First-principles data

aqueous [Sn(C2H3O2)(OH)3(H2O)2], distorted octahedral, singlet, ligand bound by 1 carboxyl O; ligand, in any protonation state: acetate
functional: ωB97M-V/SMD//B3LYP-D4 with no outer waters
WBI of the Sn–O bond to the ligand's carboxyl group: 0.43
minimum tin–hydroxide Wiberg bond index: 0.61
greatest Wiberg bond index from Sn to a hydroxido ligand: 0.62
lowest Sn–O(H2O) WBI: 0.28
largest Sn–O(water) Wiberg bond index: 0.33